First-principles data

* layer of atomically adsorbed bromine on the Si termination of ZrSi2(021) (axis convention c < a < b), 0.92 nm² cell: harmonic free energies on optB88-vdW//rev-vdW-DF2 (remark: not checked against measurements; rough, and ignores reactions; a lower bound, as no denser layer was counted) equilibrium coverage (200 °C, under 10 Pa of Br2) 9.8 per nm², equilibrium coverage (300 °C, under 10 Pa of Br2) 9.8 per nm², equilibrium coverage (400 °C, under 10 Pa of Br2) 9.8 per nm²
* isolated system of one neutral palladium atom and one neutral thallium atom, lowest electronic state found, relative to the separate atoms: scalar-relativistic PBE0 (remark: not checked against measurements) interaction energy (0.9 Å apart) 484.1 eV, interaction energy (1 Å apart) 307.7 eV